Computed values

Q: What does HSE06+D3(BJ) give for a 2D sheet of Sn4PtS5Se5 [Cm] (2-layer) (remark: doubtful)?
A: The IP is 6.5 eV.

Q: What does HSEsol give for the Ru2Pt3(10-11) surface [R-3m] (7.0-Å-thick slab)?
A: The E_vac − E_F is 5.3 eV.

Q: What does TASK give for the wolframite-type magnesium molybdate(110) surface [P2/c] (10.9-Å-thick slab)?
A: The IP is 8.0 eV.

Task: estimate the HSE06 result for the CuGeNO(010) surface [Pmc21] (6.7-Å-thick slab).
Answer: calculated band gap E_g 2.2 eV